Calculated properties

crystal; space group; case; functional; remark; result
GeBi3SbTe7; P3m1; -; rev-vdW-DF2; -; "a-axis length 4.367 Å; lattice constant c 23.91 Å"
KGeI3; R3m; -; DFT (LDA); -; volume 39.6 A^3/atom
Ag4BrClI2; I4mm; nanosheet, 2-layer-thick film; PBE0@PBE; doubtful; E_vac − E_VBM 7.55 eV
H4MgCdO4; C2/m; sheet, 1 layer; r2SCAN+D4; -; CBM effective mass 0.55 m0
MoRu3 intermetallic; P63/mmc; (0001) surface, 4.3 Å thick layer; DFT-r2SCAN; -; near-Fermi-level density of states (DOS, window half-width ≈ 0.2 eV) 1.080 states/eV per atom
Cd2HgZnTe4 (cadmium mercury zinc telluride); P3m1; neutral antisite Hg on the Cd sublattice (site 2 of 2), 32 atoms per supercell, pure elements as reference; DFT (LDA); doubtful: it includes the strain energy of another functional's geometry; formation energy 0.47 eV
ordered W0.5Mo0.5S2; -; vanadium incorporated on the Mo sublattice in a sheet, in-plane strain εxx = εyy = +2%, 25% V; vdW-DF2; doubtful: the k-mesh, or the interpolation on it, may be too coarse; "total magnetization of the cell 0.500 μB; maximum spin magnetic moment on a single atom 0.310 μB"
rock-salt TiC; Fm-3m; -; PW91; -; near-Fermi-level density of states (DOS, window half-width ≈ 0.2 eV) 0.147 states/eV per atom
rock-salt TlBr; Fm-3m; (110) surface, 18.6 Å film; DFT-PBEsol; -; electron affinity 3.08 eV
TiAu4; C2/m; Mo substituting for Ti, 1 in 6; DFT-PBE; -; substitution energy E_sub 2.80 eV
LiAsF6; R-3; Sn incorporated on the As sublattice, sublattice concentration 1/4; DFT-PBE; -; "a-axis length 5.358 Å; lattice constant c 13.53 Å; ⟨dNN⟩ (dopant site, 6-fold coordination) 1.986 Å; relative variation of the volume per atom 8.096 %"
Li4Mg2AuGa intermetallic; R3m; (11-20) surface, 11.5 Å thick layer; RPBE+D3; doubtful; near-Fermi-level density of states (DOS, window half-width ≈ 0.2 eV) 0.380 states/eV per atom
ReO3 (rhenium oxide); P6322; Nb incorporated on the Re sublattice, +1.5% (0001) epitaxial strain, dopant fraction 1/6; DFT-PBEsol; -; "a-axis length 4.920 Å; lattice constant c 4.461 Å; ⟨dNN⟩ (dopant site, 6-fold coordination) 1.972 Å; relative variation of the volume per atom 1.436 %"
NaLiTaNbO6; R3; -; MACE-MPA-0 (machine-learned potential); -; "Hill shear modulus 56.48 GPa; polycrystalline Young's modulus (Hill) 142.2 GPa; single-crystal elastic constant C11 182.2 GPa; single-crystal elastic constant C12 49.22 GPa; single-crystal elastic constant C13 56.73 GPa; single-crystal elastic constant C33 195.1 GPa"
Pb3S2Se; Imm2; -; WC; -; direction-averaged hole mass mh (harmonic mean) 0.145 m0
Ge5C; I-4m2; neutral vacancy on the Ge sublattice (site 2 of 3), simulation box of 30 atoms; DFT-PBE; -; near-Fermi-level density of states (DOS, window half-width ≈ 0.4 eV) 0.114 states/eV per atom